DFT results

When Si on In's site next to interstitial O in bixbyite In2O3 [Ia-3] (charge 0, spin 1/2, on the In site with 6 O at a mean 2.19 Å, about C1 symmetry, nucleus: In with 7 O at 2.09 to 2.47 Å, 2.09 Å from the atom with the most spin) is calculated with PBEsol on HSE06 geometries (remark: this charge is never the stable one), the NQCC of ¹¹⁵In is 209 MHz and the net unpaired spin inside the atomic Voronoi polyhedron is -0.004 electrons.
When a N-for-O substitution (N_O) in monoclinic IGZO [#10] (Ga and Zn ordered in rows, charge +1, spin 1, on the O site with 2 Ga and 2 Zn at a mean 1.99 Å, about Cs symmetry, nucleus: In with 6 O at 2.14 to 2.21 Å, 4.59 Å from the atom with the most spin, mean of 2 alike) is calculated with DD-PBE0 on HSE06 geometries (remark: this charge is never the stable one), the NQCC of ¹¹⁵In is 144 MHz and the net unpaired spin inside the atomic Voronoi polyhedron is 0.000 electrons.